Task: estimate the r²SCAN result for a neutral Cu interstitial in CaAg2ZnF8 in C2/m (24-atom cell, from the pure elements).
Answer: formation enthalpy -2.37 eV

Task: estimate the r2SCAN+SOC result for a neutral Mg-on-Pt antisite (site 2 of 4) in MgPt9Al2 in P4/mmm (48-atom cell, from the pure elements) (remark: doubtful: it includes the strain energy of another functional's geometry).
Answer: formation enthalpy -1.00 eV

Q: What does DFT-LDA give for the neutral Cl self-interstitial (Cl_i) in lead chloride in Fm-3m (24-atom supercell, Pb-rich conditions) (remark: doubtful: the cell, or its vacuum, may be too small for this result)?
A: The formation enthalpy is 2.39 eV.

Q: What does HSE give for the neutral Cu vacancy (V_Cu) (next to 2 Cu, 3 In and 4 Sn) in Cu4In3Sn in Pmm2 (32-site supercell, all Δμ = 0 relative to the elemental phases) (remark: doubtful: it includes the strain energy of another functional's geometry)?
A: The formation enthalpy is 0.40 eV.

Task: estimate the r²SCAN result for neutral Mo on the Al site (Mo_Al) (next to 10 Mo and 2 Nb) in Al4Mo9Nb3 in P-4m2 (32-site supercell, all Δμ = 0 relative to the elemental phases).
Answer: formation enthalpy 1.44 eV

Task: estimate the LAK result for a neutral Zr-on-Ir antisite in Zr4IrGa in I422 (24-atom cell, from the pure elements) (remark: doubtful: it includes the strain energy of another functional's geometry).
Answer: formation enthalpy 3.39 eV

Task: estimate the MACE-MPA-0 (machine-learned potential) result for a neutral Ag vacancy (next to 8 Ag and 4 Au) in AuAg3 in C2/m (36-atom cell, Ag-rich).
Answer: formation enthalpy 0.75 eV

Q: What does MACE-MPA-0 (machine-learned potential) give for neutral Ta on the W site (Ta_W) (site 1 of 4) in MoTa2W4 in Cm (28-site supercell, all Δμ = 0 relative to the elemental phases)?
A: The formation enthalpy is -0.11 eV.

Q: What does vdW-DF-C09 give for a neutral Fe-on-Al antisite in FeAlF6 in R-3 (32-atom cell, from the pure elements) (remark: doubtful: it includes the strain energy of another functional's geometry)?
A: The formation enthalpy is 5.94 eV.

Task: estimate the TM result for a neutral Te vacancy in BaIn2Te4 in I422 (28-atom cell, from the pure elements) (remark: doubtful: it includes the strain energy of another functional's geometry).
Answer: formation enthalpy 2.05 eV

Task: estimate the HSE result for the neutral Ge vacancy (V_Ge) (site 2 of 7) in Ge7Sn5 in P3m1 (36-atom supercell, Sn-rich conditions) (remark: doubtful: it includes the strain energy of another functional's geometry).
Answer: formation enthalpy 2.37 eV

Task: estimate the r²SCAN result for neutral Sn on the Ge site (Sn_Ge) in Ge2NiSnSr in I4mm (25-site supercell, all Δμ = 0 relative to the elemental phases).
Answer: formation enthalpy 0.12 eV

Q: What does PET-OMat-S (machine-learned potential) give for a neutral Cd-on-As antisite in Cd2Sn2AsSb3 in C2 (32-atom cell, from the pure elements)?
A: The formation enthalpy is 0.99 eV.

Task: estimate the PET-MAD-S 1.6 (machine-learned potential) result for a neutral Si vacancy (site 6 of 6) in Si3GeSn2 in P3m1 (36-atom cell, from the pure elements) (remark: doubtful: a label or description may not fit the structure that was computed).
Answer: formation enthalpy 1.57 eV

Task: estimate the r²SCAN result for a neutral Zr vacancy (site 3 of 3) in Zr8CO3 in C2/m (36-atom cell, from the pure elements).
Answer: formation enthalpy 3.74 eV

Q: What does GGA-PBEsol give for the neutral S vacancy (V_S) (site 1 of 3) in HfS7SeSn3 in R3m (24-site supercell, all Δμ = 0 relative to the elemental phases)?
A: The formation enthalpy is 1.38 eV.